{"compound": "the gas-phase reaction Hf(CH3O)(MeCp)2(CH3) + Si(OH)(NH2)3 → Hf(OSi(NH2)3)(CH3O)(MeCp)2 + CH4", "system": "second reactant: a molecular model of a silanol on nitride; surface modeled: silicon nitride", "method": "transition-state theory with Eckart tunneling on PW6B95-D3(BJ)//ωB97X-D3(BJ)", "remark": "not checked against measurements", "log₁₀ of the second-order rate constant (cm³ molecule⁻¹ s⁻¹) in the infinite-pressure limit at 100 °C": -20.6, "log₁₀ of the second-order rate constant (cm³ molecule⁻¹ s⁻¹) in the infinite-pressure limit at 200 °C": -20.0, "log₁₀ of the second-order rate constant (cm³ molecule⁻¹ s⁻¹) in the infinite-pressure limit at 300 °C": -19.6, "log₁₀ of the second-order rate constant (cm³ molecule⁻¹ s⁻¹) in the infinite-pressure limit at 400 °C": -19.3}